Simulation summary

Si(100)-(2×1) with 0.5 ML OH and 0.5 ML H, one of each per dimer, every OH on the same side of the dimer row, reaction O-H* + SiMe3(NMe2) → O-SiMe3* + HNMe2 (first ligand exchange), lateral cell area of 1.18 nm² by rev-vdW-DF2//r2SCAN+rVV10 (remark: r2SCAN+rVV10 missed its lab check on barriers) -> activation energy from the adsorbed state 0.55 eV, energy of the transition state above the separated reactants -0.26 eV, Ea,rev (from adsorbed products) 0.95 eV, max(Ej − Ei) over all states i and later states j of the reaction path, including the desorbed state 0.55 eV
amorphous SiO2 with 1.4 free OH per nm², etch step (*O)3Si(OH) + H2O(g) → (*O)2Si(OH)2 + *OH (H2O breaking the Si-O back bond), at the Si that starts bonded to O at 1.62, O at 1.64, O at 1.64 and O at 1.66 Å, whose 1.66 Å bond breaks, 1.45 nm² cell by r2SCAN+rVV10 (remark: this method missed its lab check on barriers; a higher saddle may lie on the way; one patch of a glass that a learned potential made; one site of one small amorphous model; other bonds change too; the surface is metastable, as it has a lower form) -> activation energy from the adsorbed state 1.08 eV, ΔETS vs. isolated reactants -0.07 eV, backward barrier 1.93 eV, overall Ea (max. rise from any state to a later state) 1.08 eV